Simulation summary

Compound & Symmetry & Theory & Conduction-band effective mass [m_0] \\
\hline
CaMg$_2$P$_2$ & P-3m1, no. 164 & LDA & 0.39 \\
Ag$_2$SbAlTe$_4$ & I-4, no. 82 & r²SCAN & 0.54 \\